HSE12 predicts that Hf<sub>3</sub>PbO<sub>8</sub> [Immm] (-3% biaxial strain parallel to (001), zero out-of-plane strain) has a computed energy gap of 4.09 eV.
HSE06 predicts that Ti<sub>2</sub>VAg [P4<sub>2</sub>/mmc] (remark: without LO-TO splitting) has an ω<sub>max</sub>(Γ) of 349 cm^-1.
SevenNet-l3i5 (machine-learned potential) gives OsBi<sub>2</sub> [Pnnm] (remark: without LO-TO splitting) an ω<sub>max</sub>(Γ) of 174 cm^-1.
PBEsol gives LaYCu<sub>2</sub>Se<sub>4</sub> [P-3m1] an electron effective mass m* of 0.71 mₑ.